DFT results

TiV2O7 in Pa-3 by derived from HSE06, and from the study of self-trapping (r2SCAN, with the carrier's self-interaction removed), with any spin-orbit correction -> calculated band gap, with any spin-orbit shift, less the depth of the self-trapped hole's level 2.21 eV
ordered Mg1.5Zn7.5GeF20 in Pm by derived from HSE06, and from the study of self-trapping (r2SCAN, with the carrier's self-interaction removed), with any spin-orbit correction -> calculated band gap, with any spin-orbit shift, less the depth of the self-trapped hole's level 1.49 eV
Cs2Ga(NH2)F4 in P2_1 by derived from HSE06, and from the study of self-trapping (r2SCAN, with the carrier's self-interaction removed), with any spin-orbit correction -> calculated band gap, with any spin-orbit shift, less the depth of the self-trapped hole's level 1.73 eV
Rb15Ga(BF4)Br9Cl6 in R3m by derived from HSE06, and from the study of self-trapping (r2SCAN+rVV10, with the carrier's self-interaction removed), with any spin-orbit correction -> calculated band gap, with any spin-orbit shift, less the depth of the self-trapped hole's level 1.67 eV